First-principles data

CuAu-ordered Ga₀.₅Al₀.₅As [P4̄m2, no. 115]; HSEsol; calculated least direct gap: 1.93 eV; calculated band gap with spin-orbit coupling: 1.72 eV; density: 4.56 g/cm³; energy above competing phases: 4 meV/atom
LiSbO3 [R-3]; optB86b-vdW; density: 5.12 g/cm³; energy above competing phases: 23 meV/atom
TaSc₃N₄ [Cmmm, no. 65]; DFT (PBEsol); logarithmic mean energy of the phonons that couple: 32.8 meV; London penetration depth without defects: 41 nm; coherence length without defects: 469 nm; spread of the superconducting gap over the Fermi surface: 197 %; product of λ and the phonons' mean square energy: 972 meV²
Cu2ZnGeTeS3 [Cm]; HSE06 with spin-orbit coupling where it matters, over all directions; electron effective mass: 0.22 m_e